Computed values

InSSiTe₂ (space group C2) was studied in r2SCAN+D3(BJ), where its calculated band gap equals 0.85 eV.
CaMg₅N₄ (space group C2) was studied in r2SCAN+D4, where its calculated band gap equals 1.68 eV.
Within PBE0-1/3+SOC, Al₃As₇Ga₂In₂ (space group R3m) is found to have a calculated band gap of 1.98 eV.
Au₂BaIn₂Mg (space group P3̄m1) was studied in HSE06 hybrid DFT, where its calculated band gap equals 0.00 eV.